Computed values

## YSc2InN4 in I4/mmm, +1% uniaxial strain along [110]
PBEsol results
calculated band gap: 0.59 eV